| formula | symmetry | case | method | remark | mean electron mass [electron masses] |
|---|---|---|---|---|---|
| MgCdSi2As4 | I-4 | - | PBEsol+D3 | - | 0.15 |
| C20H14S2 | P21/c | at 3 GPa | TASK | - | 1.95 |
| rhombohedral BaTl2Se2O8 | #166 | - | r²SCAN | - | 0.60 |
| LaPS | Pnma | +1.5% uniaxial strain along [100] | r²SCAN | - | 0.35 |
| LiNbS3 | R-3 | - | r²SCAN | - | 1.05 |
| ZnCdTe2 | P-4m2 | -3% uniaxial strain along [110] | LDA | - | 0.06 |
| scheelite-type LuVO4 | I41/a | +0.8% biaxial strain in the (001) plane | HSE06 | - | 2.05 |
| Si2C3 | C2/m | +2% uniaxial strain along [100] | GLLB-SC | - | 0.61 |
| CuC4N6 | P42/mnm | - | LDA | doubtful | 5.49 |
| MgBeCd4S6 | Cm | - | r²SCAN | - | 0.22 |
| orthorhombic Zn8SeTe7 | #25 | - | BEEF-vdW | - | 0.09 |
| LiBSe2 | I-42d | -0.5% uniaxial strain along [001] | HSE06 | - | 0.39 |